Computed values

* Rb3CuMg2Cl9 (C2/m, #12): r²SCAN+rVV10 shifted to the HSE06 gap theoretical onset above band gap 0.37 eV, onset of direct absorption at 10 per μm 3.19 eV, direct absorption at 589 nm 0.00 per μm, efficiency of an ideal solar cell 0.5 μm thick by direct absorption 8.0 %
* Fr3Ge2Cl7 (I4/mmm, #139): r²SCAN+rVV10 shifted to the HSE06 gap theoretical onset above band gap 0.00 eV, onset of direct absorption at 10 per μm 2.71 eV, direct absorption at 589 nm 6.5 per μm, efficiency of an ideal solar cell 0.5 μm thick by direct absorption 25.3 %
* Tl2CuSbS4 (I-4, #82): r²SCAN+rVV10 shifted to the HSE06 gap theoretical onset above band gap 0.08 eV, onset of direct absorption at 10 per μm 1.97 eV, direct absorption at 589 nm 27 per μm, efficiency of an ideal solar cell 0.5 μm thick by direct absorption 27.9 %
* K2NaGaP2 (Ibam, #72): r²SCAN+rVV10 shifted to the HSE06 gap theoretical onset above band gap 0.13 eV, onset of direct absorption at 10 per μm 2.65 eV, direct absorption at 589 nm 0.00 per μm, efficiency of an ideal solar cell 0.5 μm thick by direct absorption 14.5 %